{"compound": "the reaction CH3CH2OH* → CH3CH2O* + H* on Mo(110) precovered with 2.3 acac per nm²", "system": "1.75 nm² cell, acac: acetylacetonate", "method": "RPBE//rev-vdW-DF2", "remark": "the layer has a lower arrangement that the search missed; the barrier may be too high, as the path starts above the reactants' lowest state; any barrier to entering the layer is left out", "saddle-point energy with respect to the gaseous reactant [eV]": 0.94}
{"compound": "elementary step HCOOH* ⟶ HCOO* + H* on a Ru(101̄5) surface precovered with 4-isopropyltoluene at 0.6 nm⁻²", "system": "1.69 nm² cell, cymene: p-cymene", "method": "optB88-vdW//rev-vdW-DF2", "remark": "the same calculation in rev-vdW-DF2 missed its lab check on clean surfaces' barriers; the search may have missed a lower arrangement of the layer; any barrier to entering the layer is left out", "saddle-point energy with respect to the gaseous reactant [eV]": -0.77}